DFT results

Within r²SCAN, Hg2CuTi-type Ti₂CoAl (remark: doubtful; without LO-TO splitting) is found to have a maximum zone-center phonon frequency (no LO-TO splitting) of 343 cm^-1.

Within PET-OMat-S (machine-learned potential), Zn₄SeS₂Te (Cm, #8) (ε_[100] = +3.6%, uniaxial) (remark: without LO-TO splitting) is found to have a maximum zone-center phonon frequency (no LO-TO splitting) of 266 cm^-1.

HfNiZn2 (F-43m) (on the lattice of HfPdZn2) was studied in r²SCAN (remark: doubtful: differences from other cells or methods may come from unequal k-meshes, smearings or other settings; without LO-TO splitting), where its maximum zone-center phonon frequency (no LO-TO splitting) equals 178 cm^-1.

SbAsO₄ (I4₁/a, #88) was studied in GGA-PBEsol (remark: without LO-TO splitting), where its maximum zone-center phonon frequency (no LO-TO splitting) equals 756 cm^-1.

Ta2HfW5 (Pmm2) was studied in GGA-PBEsol (remark: without LO-TO splitting), where its maximum zone-center phonon frequency (no LO-TO splitting) equals 239 cm^-1.

Within r²SCAN, MgSbO₃ (R3̄, #148) (remark: without LO-TO splitting) is found to have a maximum zone-center phonon frequency (no LO-TO splitting) of 671 cm^-1.

Within HSE, Zr₂Ta₂SiGe (Imma, #74) ((001) in-plane biaxial strain of +2%) (remark: without LO-TO splitting) is found to have a maximum zone-center phonon frequency (no LO-TO splitting) of 347 cm^-1.

Ag2CdSiSeTe3 (Cm) (-2.4% biaxial strain in the (100) plane) was studied in HISS (remark: without LO-TO splitting), where its maximum zone-center phonon frequency (no LO-TO splitting) equals 414 cm^-1.

Within PET-OMAD-S (machine-learned potential), Ge₂Sn₃ (R3m, #160) (remark: without LO-TO splitting) is found to have a maximum zone-center phonon frequency (no LO-TO splitting) of 222 cm^-1.

Y₂Ru₂Zn (Immm, #71) was studied in PET-MAD-S 1.6 (machine-learned potential) (remark: without LO-TO splitting), where its maximum zone-center phonon frequency (no LO-TO splitting) equals 209 cm^-1.

PbSnO₃ (R3̄, #148) (at p = 3 GPa) was studied in r²SCAN (remark: without LO-TO splitting), where its maximum zone-center phonon frequency (no LO-TO splitting) equals 646 cm^-1.

Li₂In₂Se₃Te (C2, #5) was studied in GGA-PBEsol (remark: without LO-TO splitting), where its maximum zone-center phonon frequency (no LO-TO splitting) equals 346 cm^-1.

TeP₂O₆F₂ (P3̄, #147) ((0001) in-plane biaxial strain of -0.5%) was studied in rVV10 (remark: without LO-TO splitting), where its maximum zone-center phonon frequency (no LO-TO splitting) equals 1001 cm^-1.

TaRuRh2 (P4/mmm) was studied in r²SCAN (remark: without LO-TO splitting), where its maximum zone-center phonon frequency (no LO-TO splitting) equals 220 cm^-1.

Within r²SCAN, Lu2N (I41/amd) (remark: without LO-TO splitting) is found to have a maximum zone-center phonon frequency (no LO-TO splitting) of 416 cm^-1.

Within r²SCAN, Mo3WN2 (Pmm2) (+1% uniaxial strain along [001]) (remark: without LO-TO splitting) is found to have a maximum zone-center phonon frequency (no LO-TO splitting) of 572 cm^-1.